L10 AuCu in #123, +1.6% uniaxial strain along [110] by GGA-PBEsol -> calculated energy band gap 0.0 eV